the reaction NH3* → NH2* + H* on Rh(111) precovered with 3.0 PF3 per nm², 1.01 nm² cell by RPBE//rev-vdW-DF2 (remark: not checked against measurements) -> ΔE_rxn (species adsorbed separately) 0.39 eV
amorphous phase of In2O3, reaction In-O + H2 → In-H + H-O of one molecule with one In-O bond, one 2.11 Å bond, chosen for its low-lying saddle point, between the attacked In (bonded to 5 O) and the leaving O (bonded to 4 In, at 105°, 109° and 121° to the bond) by r²SCAN on r²SCAN+rVV10 geometries (remark: the same calculation in r2SCAN+rVV10 missed its lab check on reaction energies; a learned potential made the glass; other bonds change too; the search is unsure in glasses with a metal; reducing the cations instead may be far more favourable; the molecule falls apart with no barrier; the attacked bond doesn't fully break) -> ΔrE relative to the infinitely separated molecule and glass, negative if exoergic -0.15 eV
unpassivated β-Si3N4 (0001) surface, etch step F2(g) → 2 F (each on 1 Si) (F2 breaking its F-F bond), cell area 1.50 nm² by r²SCAN+rVV10 (remark: not checked against measurements; the surface is metastable, as it has a lower form) -> relative energy of the product (separated reactants = 0) -9.04 eV
mono-H-terminated Ge(111), one H per top-layer Ge, etch step (*Ge)2GeI2 + I2(g) → (*Ge)GeI3 + *GeI (I2 breaking the Ge-Ge back bond; once the site has reacted with 1 HI), 1.25 nm² supercell by HSE06-D3(BJ)//r²SCAN+rVV10 (remark: not checked against measurements; a ligand bridges two atoms, which the equation doesn't show; other bonds change too) -> energy of reaction, separated reactants to product 0.44 eV